Simulation summary

crystal	symmetry	system	method	remark	result
F-precovered Ir(211) (11.0 F per nm²) with adsorbed IrF6	-	supercell area of 1.09 nm²	rev-vdW-DF2	this method missed its lab check on clean surfaces; the layer rearranges into a higher form than its reference, and a lower one may exist; an adsorbed state may be short-lived; it binds differently on the clean surface	ΔΔE_ads vs. clean surface (positive = weaker binding) 2.32 eV
silicon carbide	P6_3mc, no. 186	Sc_Si at the Si core of the basal-plane 90° Shockley partial dislocation, 4H polytype, Burgers vector 1/3⟨1-100⟩, line along ⟨11-20⟩, glide plane (0001), core structure: glide set, with the single-period reconstruction, one defect per 12.3 Å of line	r²SCAN	-	nearest-neighbour distance of Sc in the bulk, charge state -1 2.11 Å; Löwdin charge of Sc in the bulk, charge state -1 1.06 e
aluminum oxide	R-3c, no. 167	cleavage along a (01-12) plane decorated with H interstitials, corundum-type structure, 2.05 H per nm² or 1 per 2 primitive cells of the plane, neutral cell, cut between atomic planes 1.35 Å apart, with O outermost on both sides	r²SCAN	-	rigid decohesion energy at an opening of 2.2 Å 4.394 J/m^2; unrelaxed cleavage energy at full separation 4.619 J/m^2
iridium monosilicide	Pnma, no. 62	platinum diffusion by exchange with a vacancy, replacing iridium, paired with an iridium vacancy, b the shortest and c the longest axis	PBEsol on r²SCAN geometries	not checked against measurements	solute–vacancy binding energy (positive = attractive) 0.02 eV
amorphous SiO2 with one OH group to six Si (modelled as Si36O75H6)	-	reaction Si-O + CH3OH → Si-OCH3 + H-O of one molecule with one Si-O bond, at one 1.64 Å bond picked as typical, with the attacked Si bonded to 4 O, and the leaving O to 2 Si at an angle of 132° to the bond	r²SCAN on r²SCAN+rVV10 geometries	the same calculation in r2SCAN+rVV10 missed its lab check on reaction energies; the glass is a bond-switching model; includes a lasting rearrangement of the glass	Δ_rE relative to the infinitely separated molecule and glass, negative if exoergic 1.06 eV
S adsorbed on clean Si(100)-p(2×2) with tilted dimers, 0.8 atoms/nm²	-	reaction H2S(g) → S(surface) + H2(g), 1.18 nm² supercell	RPBE//r²SCAN+rVV10	r2SCAN+rVV10 missed its lab check on metals	coverage-averaged reaction energy, 0 → this coverage -1.28 eV
polar orthorhombic (Pca21) ZrO2 with La on 6.25% of the cation sites and compensating vacancies on 1.56% of the O sites	-	(111) film at -3% biaxial strain, one quasi-random Zr30La2O63 cell, uniform polarization reversal through the tetragonal structure	HSE06 on r²SCAN+rVV10 geometries	not checked against measurements; the tetragonal structure is distorted; the reversed state isn't stable	barrier to the t-phase 4.0 meV per formula unit
isolated W atom adsorbed at the B-type ledge of Os(0001) (triangular microfacet geometry)	-	-	r²SCAN+rVV10	-	nearest-neighbour distance to Os at the foot of the step 2.44 Å; Bader net atomic charge at the bottom of the step 0.65 e; magnitude of the Hirshfeld spin moment at the step's foot 0.00 Bohr magnetons
surface reaction Hf(CH3)2* → Hf(CH3)* + CH3* on the Si termination of HfSi(210) indexed with b < c < a	-	-	harmonic transition-state theory on RPBE//rev-vdW-DF2	-	200 °C forward rate constant, log10(k/s⁻¹) -3.1; 300 °C forward rate constant, log10(k/s⁻¹) -0.3; 400 °C forward rate constant, log10(k/s⁻¹) 1.6; log10 of the reverse rate constant in s⁻¹ at 300 °C, per site at unit coverages 10.8
the aqueous cleavage of the Zr-O bond of Zr(OSiH3)2(OH)-OSiH3 (a cluster model of a silicate of Zr) by H3PO4	-	3 further explicit waters, etchant at 1 mol/L, a path on which the metal first binds the new group	ωB97M-V/C-PCM//B3LYP-D4	this method missed its lab check; the change with temperature is unreliable; the metal has fewer neighbors than in many solids, so may react far more easily than its film; the metal may hold too few waters; ωB97M-V's barriers on metals are below measured ones; forms with a further bridge, which can be much lower, were left out	base-10 logarithm of the per-bond Eyring rate in s⁻¹ at 80 °C and an etchant concentration of 1 mol L⁻¹ 3.1; base-10 logarithm of the per-bond Eyring rate in s⁻¹ at 160 °C and an etchant concentration of 1 mol L⁻¹ 5.0
2H-stacked MoTe2 (P63/mmc) in which phosphorus substitutes for 1% of the tellurium atoms (impurity density 2.6×10²⁰ cm⁻³)	-	bulk layered structure, periodically repeated neutral impurities, r2SCAN+rVV10 lattice of the pure host, spin-orbit coupling not included	r²SCAN on r²SCAN+rVV10 geometries	not checked against measurements; the valence band edge is ill-defined	energy shift on doping of the lowest component of the split valence band maximum in the minority-spin channel -0.085 eV; spectral weight of the lowest-energy component of the split valence band maximum in the minority-spin channel 65 %; dopant-induced shift ΔE of the second-lowest sublevel of the minority-spin valence-band edge 0.263 eV; spectral weight of the next-to-lowest minority-spin level formed by the splitting of the top of the valence band 32 %
amorphous GaZnO_x (Ga/Zn = 1/5)	-	Ga atom (bonded to 4 O; 3.45 Å from the defect) at an O vacancy (charge 0; the missing O was bonded to 2 Ga and 1 Zn; nearest metals Ga at 1.3 Å, Ga at 1.5 Å, Zn at 2.6 Å, Zn at 3.1 Å and Zn at 3.1 Å)	HSE06 on r²SCAN geometries	such values missed their lab check; a learned potential made the glass; the sign means little, as η is near 1	nuclear quadrupole coupling constant C_Q of ⁷¹Ga -14.8 MHz
amorphous HfO2/amorphous In3GaZn2O8 heterostructure	-	O atom (bonded to 1 H at 0.99 Å, 1 Zn at 2.17 Å, 1 In at 2.18 Å and 1 Hf at 2.28 Å; bonded to the added H; 0.5 Å into the amorphous In3GaZn2O8 from the interface) at an O vacancy with added 2 H (charge +2; 0.4 Å into the amorphous In3GaZn2O8 from the interface) in a stack	PBEsol ΔSCF on HSE06 geometries	atoms' shifts narrowly missed their lab check; one small model of the interface	ΔE_B(O 1s) relative to the same atom in the defect-free system 2.09 eV; initial-state term of ΔE_B(O 1s) relative to the same atom in the defect-free model 1.50 eV; contribution of final-state screening to the oxygen 1s XPS shift compared with the same atom without the defect 0.59 eV
the reaction tmeda* → CH3N(CH3)CH2CHN(CH3)CH3* + H* on Co/Si-terminated CoSi2(110)	-	tmeda: tetramethylethylenediamine	rev-vdW-DF2	-	stretched C-H bond length in the TS geometry (bond breaking) 1.65 Å; imaginary frequency of the transition state (magnitude, rigid slab) 835 cm-1; q_ads(TS), net Bader charge -0.07 e; zero-point vibrational energy correction to the forward reaction barrier -0.21 eV
H-covered Ge(001)-2×1	-	reaction Si2H6(g) + H* → Si2H5* + H2(g) (exchange with a surface group; the molecule's Si atom gives one of its own H atoms to the leaving group, and takes the surface's) at a surface Ge atom, 2.56 nm² cell	HSE06-D3(BJ)//r²SCAN+rVV10	not checked against measurements	precursor-state adsorption energy before reaction (negative = bound) -0.56 eV; reaction energy ΔE, separated reactants → separated products -0.63 eV; energy of reaction from isolated reactants to adsorbed products, before any product desorbs -0.71 eV; ΔE_des of the gaseous product 0.08 eV
wurtzite GaN	P63mc	F on N's site next to Mn on Ga's site, charge +1, spin 5/2, about Cs symmetry, nucleus: Ga with 4 N at 1.90 to 1.96 Å, 3.24 Å from the atom with the most spin	DD-PBE0 on HSE06 geometries	-	nuclear quadrupole coupling constant (NQCC) of gallium-69 -12.4 MHz; ∫(ρ↑ − ρ↓) dV over the atom's Voronoi cell 0.010 electrons